Computed values

Ag$_{2}$Te$_{3}$ (Immm, No. 71)
functional: r²SCAN+D3(BJ)
volume: 28.2 Å³ per atom

ordered BaMgAuSi$_{0.5}$Ge$_{1.5}$ (C2, No. 5)
functional: PET-MAD-S 1.6 (machine-learned potential)
bulk modulus: 61 GPa

ordered W$_{0.75}$Mo$_{0.25}$O$_{3}$ (Pmm2, No. 25)
functional: GGA-PBEsol
computed widest gap near the Fermi level: 0.322 eV
computed gap between filled and empty levels: 0.322 eV

Ta4MoSi3C8 (P3m1), B substituting for C (site 4 of 8), 1 in 24
functional: HSE
density of states within about 0.4 eV of the Fermi level: 0.320 states/eV per atom

Ti$_{3}$VGeSi$_{7}$ (P2, No. 3), neutral $\mathrm{Va_{Ti}}$ (next to 2 Ge, 8 Si and 4 Ti), 36-atom cell
functional: MS-PBEl
density of states within about 0.4 eV of the Fermi level: 0.399 states/eV per atom

HgAsP (11$\bar{2}$0) (R3m, No. 160), 8.7 Å film
functional: HSE
computed band gap: 0.37 eV

Cu2CoSiO5 (C2/m)
functional: AM05+U
net magnetic moment: 0.56 μB per atom

Pd$_{2}$AuCu$_{3}$ (110) (P4/mmm, No. 123), 8.6 Å film
functional: r²SCAN+rVV10
surface energy: 1.77 J/m²

Ca$_{2}$SnO$_{4}$ (dicalcium stannate) (Pbam, No. 55), $\mathrm{Bi_{Ca}}$, 1 in 8
functional: PBEsol+D3(BJ)
remark: doubtful: it includes the strain energy of another functional's geometry
substitution energy: 6.02 eV

ordered PdSe$_{0.5}$S$_{1.5}$ (Pc, No. 7), freestanding sheet, 1 layer
functional: r²SCAN
remark: doubtful: it includes the strain energy of another functional's geometry
formation energy: -0.32 eV per atom

La3RhAg2In3 (P-62m)
functional: r²SCAN
volume: 25.1 Å³ per atom

Co$_{3}$Ni$_{2}$O$_{8}$ (100) (C2/m, No. 12), 13.3 Å film
functional: GGA-PBEsol
remark: doubtful
work function: 5.53 eV

BaPdSi$_{3}$ (100) (I4mm, No. 107), 6.6 Å film
functional: HISS
work function: 3.65 eV

NbPd, thin film exposing the (100) face, about 9 Å thick (on the ordered crystal's own axes), with V for the outermost Nb
functional: HSE
remark: doubtful
work function: 3.91 eV

Ga$_{2}$AlBAs$_{4}$ (11$\bar{2}$0) (R3m, No. 160), 9.6 Å film
functional: BEEF-vdW
remark: doubtful: it includes the strain energy of another functional's geometry
surface energy: 0.49 J/m²

CsPd2F5 (C2/m), neutral He interstitial, 32-atom cell, from the pure elements
functional: r²SCAN
remark: doubtful: a reported test of magnetic order or of stability may not show what is said of it
formation energy: -0.35 eV

Ni$_{2}$AuZn (P4/mmm, No. 123)
functional: GAM
density of states within about 0.4 eV of the Fermi level: 1.026 states/eV per atom
spin polarisation near the Fermi level: -36.00 %
largest spin moment on one atom: 0.240 μB

delafossite ScCuO2 (R-3m), Cd substituting for Sc, 1 in 13
functional: r²SCAN+rVV10
net spin moment of the cell: 1 μB
largest spin moment on one atom: 0.107 μB

Hf2VS4Te2 (C2/m)
functional: r²SCAN+D3(BJ)
lattice constant a: 19.19 Å
lattice constant b: 3.534 Å
lattice constant c: 6.640 Å
density: 5.863 g/cm³
mean distance to the nearest neighbour: 2.548 Å
β of the conventional cell: 95.43 °

rutile NiF2 (P42/mnm), In substituting for Ni, 1 in 8
functional: HSE
remark: doubtful: the moment doesn't fit the electron count, so bands are partly filled on this k-mesh
computed widest gap near the Fermi level: 4.627 eV
computed gap between filled and empty levels: 0.000 eV
net spin moment of the cell: 1.25 μB
largest spin moment on one atom: 1.794 μB
experimental value: undoped NiF2 (P42/mnm): band gap 9.0 eV

Fe5Si (P-3m1), (10-10) surface, 10.2 Å film
functional: r²SCAN
work function: 4.21 eV

Fe$_{5}$AgPt$_{3}$Ni (Pmm2, No. 25)
functional: r²SCAN
net magnetic moment: 1.70 μB per atom

Cd7Se3Te4 (P1)
functional: optPBE-vdW
computed widest gap near the Fermi level: 0.401 eV
computed gap between filled and empty levels: 0.401 eV

Ti$_{2}$Ge (101) (P4/nmm, No. 129), 9.7 Å film
functional: GGA-PBEsol
surface energy: 2.49 J/m²

Sr$_{2}$CuP$_{2}$O$_{8}$ (C2/m, No. 12)
functional: Hartree-Fock
remark: not the ground state
computed gap between filled and empty levels: 14.05 eV

TiNbSi$_{4}$ (100) (C2/m, No. 12), 20.4 Å film
functional: DFT-LDA
work function: 4.56 eV

Tc$_{2}$P$_{3}$ (100) (C2/m, No. 12), 20.4 Å film
functional: MACE-MPA-0 (machine-learned potential)
surface energy: 1.01 J/m²

CsSrSbBr6 (P312), (11-20) surface, 15.2 Å film
functional: HSE12
remark: doubtful: the cells may differ in a second way, such as a distortion that only some of them made, so their differences needn't come from the stated change
ionization potential: 7.04 eV

AgCu$_{7}$ (110) (P4/mmm, No. 123), 9.2 Å film
functional: HSE
work function: 4.18 eV

In$_{2}$GeSiO$_{7}$ (Cm, No. 8), $\mathrm{Cd_{In}}$, 1 in 6
functional: r²SCAN+rVV10
remark: doubtful: it includes the strain energy of another functional's geometry
substitution energy: 3.44 eV

Sc3PtGa5 (P-62m), (10-10) surface, 5.7 Å film
functional: HSEsol
work function: 4.01 eV

ZrPdIn$_{2}$ (Cmcm, No. 63)
functional: r²SCAN
volume: 20.3 Å³ per atom